DFT results

## BaHfN2 (P4/nmm)
DFT (r2SCAN) results
volume: 17.9 Å³/atom